Simulation summary

Within r²SCAN with HSE06 band edges, amorphous ZrO2 covered by FeRu (remark: a learned potential made the glass; doubtful) is found to have a Schottky barrier Φ_p of 3.471 eV.
CuS2 on InAs(110) was studied in r2SCAN, where its interfacial energy equals 0.01 J m⁻².
Ru3Os on amorphous HfO2 was studied in r2SCAN (remark: a learned potential made the glass), where its vacuum work function of the separated metal slab equals 4.594 eV and its unrelaxed work of adhesion equals 2.021 J m⁻².
MoIr3 on GaN(10-10) was studied in r2SCAN, where its interfacial energy equals 2.44 J m⁻².
Within r²SCAN+rVV10, tetragonal InGaSb2(100) [zincblende (110)] covered by tetragonal Nb3B2(110) is found to have a shortest nearest-neighbour distance across the interface of 2.63 Å and an interfacial dipole energy of 0.50 eV.
Ni(111) on AlF3(10−10) (rhombohedral trifluoride structure) was studied in r²SCAN+rVV10 (remark: this method failed a lab check: a work of adhesion's change between two substrates), where its work of interfacial separation per unit area equals 0.26 J m⁻², its min(W_sep, 2γ_metal) equals 0.26 J m⁻² and its equilibrium contact angle equals 153 °.
Within r²SCAN+rVV10 with HSE06 band edges, the tetragonal Sn(100)/tetragonal AlInP2(100) [zincblende (110)] interface (remark: this method failed a lab check: a barrier's change between two metals on one substrate) is found to have a Schottky barrier Φ_n of 1.04 eV and a Schottky barrier Φ_p of 1.15 eV.
Within r2SCAN, amorphous ZrO2 covered by crystalline Nb3Ta (remark: a learned potential made the glass) is found to have a vacuum work function of the separated metal slab of 3.760 eV and an unrelaxed work of adhesion of 3.327 J m⁻².
InSe(0001) [P-6m2] covered by cubic C(110) was studied in r²SCAN+rVV10, where its shortest nearest-neighbour distance across the interface equals 3.11 Å.
Within r²SCAN+rVV10, the VI2 bilayer is found to have a separation work of 0.208 J m⁻², an interfacial shear stiffness of 10.0 GPa/nm and an interlayer gap between outermost atomic planes of 3.529 Å.
cubic NbFeSb(110) covered by hexagonal MoP(10-11) was studied in r²SCAN+rVV10 (remark: this method failed a lab check: work of separation), where its interface separation energy equals 3.29 J m⁻².
Fm-3m YN(100) on F-43m BN(110) was studied in r²SCAN+rVV10 with HSE06 band edges, where its VBO (YN relative to BN) equals 1.34 eV and its CBO (YN relative to BN) equals -3.39 eV.
a Pt3Ga contact on Si(001) was studied in r²SCAN with HSE06 band edges (remark: this method failed its lab check), where its Schottky barrier Φ_n equals 0.56 eV and its Schottky barrier Φ_p equals 0.56 eV.
the junction between Cd0.1875Mg0.8125S0.6875Se0.3125 and GaAs, strained to GaAs (110) was studied in HSE06 + SOC (remark: this method failed a lab check: barrier for electrons), where its CBO (GaAs relative to Cd0.1875Mg0.8125S0.6875Se0.3125) equals -0.196 eV.
Within r²SCAN+rVV10, P-3m1 PtSe2(0001) on C2/m TaSb2(10-1) is found to have an interface separation energy of 0.33 J m⁻², a shortest nearest-neighbour distance across the interface of 3.00 Å and a contact potential difference Φ(PtSe2) − Φ(TaSb2) of 0.05 eV.
Within r²SCAN+rVV10, Fm-3m ErSb(100) on Amm2 BaTiO3(100) is found to have a shortest nearest-neighbour distance across the interface of 2.10 Å and an interfacial dipole energy of -0.03 eV.